Task: estimate the HSE06 result for a (001)-oriented surface of β-NaBH₄ [P4₂/nmc] (11.6 Å film).
Answer: specific surface energy 0.1 J/m2

Task: estimate the HSE06 result for a (100)-oriented surface of In₃Hf₂Mg [Cmmm] (4.2 Å film) (remark: doubtful: it includes the strain energy of another functional's geometry).
Answer: specific surface energy 1.5 J/m2

Task: estimate the SOGGA result for a (001)-oriented surface of SrRbCl₃ [Pnma] (7.6 Å film) (remark: doubtful: it includes the strain energy of another functional's geometry).
Answer: specific surface energy 0.2 J/m2

Q: What does HSE06 give for the (100) surface of GdInO3 [Pnma] (8.8 Å film) (remark: doubtful: it includes the strain energy of another functional's geometry)?
A: The specific surface energy is 1.2 J/m2.

Q: What does BLYP give for a (010)-oriented surface of ZnMg₂Si [Amm2] (9.7 Å film) (remark: doubtful: it includes the strain energy of another functional's geometry)?
A: The specific surface energy is 0.6 J/m2.

Task: estimate the AM05 result for a (112̄0)-oriented surface of Cu₂YLaSi₂ [P3̄m1] (6.2 Å film) (remark: doubtful: it includes the strain energy of another functional's geometry).
Answer: specific surface energy 1.7 J/m2

Q: What does r2SCAN+SOC give for the (10-10) surface of IrGa2 [P-62m] (18.4 Å film) (remark: doubtful: it includes the strain energy of another functional's geometry)?
A: The specific surface energy is 1.4 J/m2.

Task: estimate the LDA result for the (100) surface of YRhAu2 [I4/mmm] (6.0 Å film).
Answer: specific surface energy 2.0 J/m2

Q: What does r2SCAN give for a (001)-oriented surface of Sn₆Fe₄Mg [I4̄2m] (9.5 Å film)?
A: The specific surface energy is 0.6 J/m2.

Task: estimate the HSE06 result for a (001)-oriented surface of trirutile-type Ta₂NiO₆ (13.5 Å film).
Answer: specific surface energy 2.4 J/m2

Task: estimate the PBEsol+U result for a (010)-oriented surface of TiSnO₃ [P2₁/m] (7.5 Å film) (remark: doubtful: it includes the strain energy of another functional's geometry).
Answer: specific surface energy 0.6 J/m2

Task: estimate the HSE06 result for a (112̄0)-oriented surface of AlGaAs₂ [P3̄m1] (11.2 Å film) (remark: doubtful: it includes the strain energy of another functional's geometry).
Answer: specific surface energy 0.3 J/m2